Computed values

formula & case & functional & remark & Fermi energy relative to the Ge VBM at which charge states +1 and 0 are equally stable [eV] \\
\hline
H_i close to the Ge(001)–GeO$_{2}$ boundary & amorphous GeO$_{2}$ layer, 1.7 Å away from interface 1, bonded to 1 oxygen when the charge is +1 and to 1 hydrogen when it is -1 & HISS & one site in one model; one charge is only metastable; the H stays a proton, with its electrons on the stack's own atoms; the same calculation in HSE06 missed its lab check & 1.00 \\